crystal	case	method	remark	result
α-cristobalite SiO2(101) with 4.9 single silanols per nm²	C atom (in C8H13HfO; bonded to 3 C and Hf) of the adsorbed product of the step O-H* + Hf(MeCp)2Me(OMe) → O-Hf(MeCp)Me(OMe)* + MeCpH, coverage 0.61 per nm²	r2SCAN+rVV10	the product may have lower forms	min. C-C bond distance 1.42 Å; largest bond length d(C–C) 1.49 Å; interatomic distance between bonded C and Hf atoms 2.52 Å; perpendicular height above the outermost heavy atom of the adsorbate-free substrate 3.8 Å
Ru(0001), with a quarter layer of O in hcp hollows (2×2)	C atom (bonded to 3 C and Ru; one of 2 alike) of intact adsorbed Ru(EtCp)2, coverage 0.99 per nm²	r2SCAN+rVV10	-	min. C-C bond distance 1.43 Å; largest bond length d(C–C) 1.51 Å; interatomic distance between bonded C and Ru atoms 2.21 Å; perpendicular height above the outermost heavy atom of the adsorbate-free substrate 3.4 Å
bare W(110)	C atom (in C10H9ClHf; bonded to 2 C and Hf, and to 2 W of the surface) of reacted HfCp2Cl2 (split into C10H9ClHf (on W), H (on W) and Cl (on W)), coverage 0.88 per nm²	r2SCAN+rVV10	other products may be lower	min. C-C bond distance 1.44 Å; largest bond length d(C–C) 1.47 Å; interatomic distance between bonded C and Hf atoms 2.50 Å; shortest adsorbate–surface C–W distance 2.26 Å; d_max(C–W_surf) 2.37 Å; perpendicular height above the outermost heavy atom of the adsorbate-free substrate 1.9 Å
amorphous HfO2 with 6.7 OH groups/nm²	C atom (bonded to 3 C) of intact adsorbed benzaldehyde, adsorbed at a surface density of 0.84 × 10¹⁴ per cm²	r2SCAN+rVV10	one small patch, and a learned potential made the glass	min. C-C bond distance 1.40 Å; largest bond length d(C–C) 1.45 Å; perpendicular height above the outermost heavy atom of the adsorbate-free substrate -0.4 Å
bare NiAl(110)	C atom (in a molecule with no bond to the surface; bonded to 3 C and Ru; one of 2 alike) of intact adsorbed Ru(EtCp)2, coverage 1.08 per nm²	r2SCAN+rVV10	-	min. C-C bond distance 1.43 Å; largest bond length d(C–C) 1.50 Å; interatomic distance between bonded C and Ru atoms 2.19 Å; perpendicular height above the outermost heavy atom of the adsorbate-free substrate 4.6 Å
bare RuAl (110) substrate	C atom (bonded to 2 C and N) of intact adsorbed aniline, adsorbed at a surface density of 1.00 × 10¹⁴ per cm²	r2SCAN+rVV10	-	min. C-C bond distance 1.38 Å; largest bond length d(C–C) 1.45 Å; interatomic distance between bonded C and N atoms 1.43 Å; perpendicular height above the outermost heavy atom of the adsorbate-free substrate 2.2 Å
pristine (010) facet of Pnma NiSi (smallest lattice constant b)	C atom (bonded to 2 C and O, and to Ni of the surface) of intact adsorbed hexafluoroacetylacetone (enol), adsorbed at a surface density of 0.89 × 10¹⁴ per cm²	r2SCAN+rVV10	the thin slab distorts; the surface is metastable, as it has a lower form	min. C-C bond distance 1.41 Å; largest bond length d(C–C) 1.51 Å; interatomic distance between bonded C and O atoms 1.43 Å; adsorbate–surface C–Ni bond length 2.01 Å; perpendicular height above the outermost heavy atom of the adsorbate-free substrate 2.0 Å
clean monoclinic ZrO2(-111) surface	C atom (bonded to 3 C and Ru; one of 2 alike) of intact adsorbed Ru(EtCp)2, adsorbed at a surface density of 0.75 × 10¹⁴ per cm²	r2SCAN+rVV10	-	min. C-C bond distance 1.43 Å; largest bond length d(C–C) 1.50 Å; interatomic distance between bonded C and Ru atoms 2.17 Å; perpendicular height above the outermost heavy atom of the adsorbate-free substrate 4.6 Å